Computed values

Crystal; Symmetry; Theory; Result
Ca2MgIn9; P4/mmm; DFT-r2SCAN; "interband ε2 (0.5 eV) 87; interband ε2 (0.75 eV) 85; interband ε2 (1 eV) 73; interband ε2 (1.25 eV) 48; interband ε2 (1.5 eV) 34; interband ε2 (2 eV) 15"
La4RhAsTe2; P2/m, #10; r2SCAN+rVV10; "band centre from the Fermi level (filled shells, As 4s) -10.52 eV; electrons per atom (filled shells, As 4p) 3.8; band centre from the Fermi level (filled shells, As 4p) -2.53 eV; electrons per atom (filled shells, Te 5s) 1.6; band centre from the Fermi level (filled shells, Te 5s) -11.72 eV; electrons per atom (filled shells, Te 5p) 4.5"
AgGa6Al12; R-3, #148; DFT-r2SCAN; "shear modulus 11.0 GPa; Young's modulus 31.5 GPa; Poisson ratio 0.43; density 4.26 g/cm³; hydrostatic bulk modulus 70.7 GPa; universal anisotropy index 0.88"
ZnIn2S4; R3m, #160; r2SCAN+rVV10 shifted to the HSE06 gap; "computed onset above band gap 0.60 eV; onset of direct absorption at 10 per μm 2.51 eV; direct absorption at 589 nm 3.6 per μm; efficiency of an ideal solar cell 0.5 μm thick by direct absorption 24.5 %"